First-principles data

* Ta4AlS8 (space group F-43m): GGA-PBEsol K0 97 GPa
* Sc3S4 (space group P-1), O_S center (5-fold site), 1 out of 16: r²SCAN+D3(BJ) (remark: doubtful: it includes the strain energy of another functional's geometry) substitution energy E_sub -1.07 eV